r2SCAN gives LiCu₇Sb₈F₄₈ [Fm3̄m, no. 225] (remark: the magnetic order is undecided) a maximum atomic magnetic moment μ_max of 0.06 μ_B and a μ_0M_s of 0.00 T.
r2SCAN gives Mo9NiSi6 [I-42m] an average energy of a set of vacancies of 0.79 eV.
r2SCAN+rVV10 predicts that uranyl molybdate [P2₁/c, no. 14] has a shear modulus of 23 GPa and a Young's modulus E of 54 GPa.
r2SCAN+rVV10 gives Bi₂₄PtSb₇S₄₈ [P1, no. 1] a density ρ of 6.06 g/cm3, a decomposition energy ΔE_d (compound minus competing phases) of 53 meV atom⁻¹ and an energy of cohesion of 3.30 eV per atom.